r²SCAN gives orthorhombic AlGaIn₂N₄ (Ama2) a relative energy E_rel (reference: I4̄ ordering) of 31.13 meV atom⁻¹.
r²SCAN predicts that In2YAlN4 (P1) has a relative energy E_rel (reference: I4̄ ordering) of -4.361 meV atom⁻¹.
r²SCAN predicts that orthorhombic In₂CdS₄ (Ama2) has a relative energy E_rel (reference: I4̄ ordering) of 20.30 meV atom⁻¹.
GGA-PBEsol gives BaSrHfSnO6 (P42/m) (remark: doubtful: it includes the strain energy of another functional's geometry) a relative energy E_rel (reference: I4̄ ordering) of 1.522 meV atom⁻¹.
GGA-PBEsol gives orthorhombic Ag₂MgSiTe₄ (Aem2) a relative energy E_rel (reference: I4̄ ordering) of 69.55 meV atom⁻¹.
PET-OMat-S (machine-learned potential) gives orthorhombic Ga₂CdSe₄ (Fmm2) a relative energy E_rel (reference: I4̄ ordering) of 14.59 meV atom⁻¹.
GGA-PBEsol predicts that orthorhombic In₂HgTe₄ (Aem2) has a relative energy E_rel (reference: I4̄ ordering) of 8.335 meV atom⁻¹.
LDA predicts that ZnIn2S4 (Fmm2) (remark: doubtful: it includes the strain energy of another functional's geometry) has a relative energy E_rel (reference: I4̄ ordering) of -0.432 meV atom⁻¹.